First-principles data

Formula; Space group; Case; Method; Remark; Result
amorphous In-Ga-Zn oxide (In:Ga:Zn = 5:1:6); -; "O atom (bonded to 2 In and 2 Zn; 2.82 Å from the defect) at an O vacancy holding one H (charge +1; as H on metal; the missing O was bonded to 1 In, 1 Ga and 2 Zn; nearest metals Ga at 1.8 Å, Zn at 2.0 Å, In at 2.1 Å, Zn at 2.7 Å and Zn at 3.0 Å)"; LAK on r²SCAN geometries; "such values missed their lab check; a learned potential made the glass"; ¹⁷O quadrupole coupling constant (C_Q) 2.31 MHz
monoclinic HfO2; P21/c; C on O's site next to Zr on Hf's site, charge -2, on the O site with 4 Hf at 2.14 to 2.25 Å, atom: C with 1 Zr at 2.10 Å, 3 Hf at 2.10 to 2.16 Å and 3 O at 2.64 to 2.73 Å, part of the defect; r²SCAN ΔSCF; such values missed their lab check; initial-state contribution to the C 1s core-level shift relative to interstitial C in charge state +4 -10.80 eV
β-Si3N4(0001) terminated with 6.0 NH2 and 6.0 NH groups per nm²; -; "reaction N-AlMe2* + NH3 + NH3 → N-AlMe(NH2)* + CH4 + NH3 (co-reactant's ligand exchange; following N-H* + AlMe3 → N-AlMe2* + CH4; the grafted Al is bonded to one N and two NH2 of the surface), 1.50 nm² supercell"; RPBE//r²SCAN+rVV10; "not checked against measurements; other bonds change too"; "overall reaction energy, from separated reactants to separated products -1.07 eV; reaction energy excluding product desorption (separated reactants to adsorbed products) -0.98 eV; E(both gaseous products desorbed) − E(both adsorbed) -0.09 eV"
amorphous oxide with a metal composition of In:Ga:Zn = 2:1:2; -; "Zn atom (bonded to 4 O; 3.30 Å from the defect) at interstitial H (charge -1; as a hydroxyl; nearest metals Zn at 2.4 Å, In at 2.5 Å, Zn at 2.7 Å, Zn at 2.7 Å and In at 2.9 Å)"; DFT-r2SCAN; "such values missed their lab check; a learned potential made the glass; metals trap two of the electrons, and in HSE06 such forms are almost never as stable as charge +1; includes a lasting rearrangement of the glass"; "⁶⁷Zn quadrupolar coupling constant C_Q 28.4 MHz; EFG asymmetry parameter η 0.74"